DFT (r2SCAN) predicts that decohesion at a (100) layer of zirconium atoms substituting for copper in copper (Cu) [Fm-3m, cubic] (Zr areal density 3.92 nm⁻², i.e. 1 per 4 in-plane primitive cells, uncharged cell, interlayer spacing 1.79 Å at the cut) (remark: not checked against measurements) has a change in the rigid work of separation per Zr atom (from the pure crystal's) of 0.00 eV, a peak traction (in rigid separation) of 22.7 GPa and a relative change in the peak traction (from the pure crystal's) of -3.7 %.